First-principles data

| crystal | symmetry | functional | average volume per atom [Å^3/atom] |
|---|---|---|---|
| K4Ge2Os2O11 | R-3m | DFT (r2SCAN) | 13.6 |